r2SCAN+rVV10 predicts that the band of the rock of NH2 bonded to Si (one mode per cell) at the reacting site after the step N-H* + SiH3(NiPr2) → N-SiH3* + HNiPr2 on β-Si3N4(0001) covered with NH2 (6.0 nm⁻²) and NH (6.0 nm⁻²) (in-plane cell area of 1.5 nm²) (remark: such values missed their lab check in r2SCAN+rVV10; the product may have lower forms; less sure, as it couples to atoms that were held) has a harmonic wavenumber of 852 cm-1 and a harmonic wavenumber with D in place of H of 645 cm-1.
PBEsol gives the band of the Mo-N stretch of N bonded to C and Mo (mixed with the rock of CH3 bonded to C; C-N stretch of N bonded to C and Mo; one mode per cell) at the reacting site after the step O-H* + Mo(NtBu)2(NMe2)2 → O-Mo(NtBu)2(NMe2)* + HNMe2 on α-cristobalite SiO2(101) with 4.9 single silanols per nm² (1.6 nm² cell) (remark: such values missed their lab check in r2SCAN+rVV10; the product may have lower forms) a harmonic wavenumber of 1095 cm-1.
PBEsol predicts that the band of the bend of OH bonded to two Al (the 3rd highest in wavenumber of 3 such; one mode per cell) at the reacting site before the step O-H* + HfI4 → O-HfI3* + HI on hydroxylated α-Al2O3(0001) surface with 15.3 bridging OH groups per nm² (in-plane cell area of 1.4 nm²) (remark: such values missed their lab check in r2SCAN+rVV10; less sure, as it couples to atoms that were held) has a harmonic wavenumber of 729 cm-1.
PBEsol gives the band of the antisymmetric Si-H stretch of SiH2 bonded to Cl and Si (one mode per cell) at the reacting site after the step SiH2Cl2(g) → SiH2Cl* + Cl* (at an adatom and the nearest rest atom (bare Si and bare Si)) on clean Si(111)-2×2 with adatoms (in-plane cell area of 1.5 nm²) (remark: the product may have lower forms) a harmonic wavenumber of 2147 cm-1.
PBEsol at r2SCAN's lattice predicts that the N_{i}–Ti_{Hf} center in monoclinic hafnium(IV) oxide (charge -1, at a 3-fold site of O, C1 symmetry, local vibrational mode: the only one, mainly a stretch of O-N) (remark: its lab check passed, but had no case like this; the structure may be metastable in r2SCAN) has a harmonic wavenumber of 952 cm-1.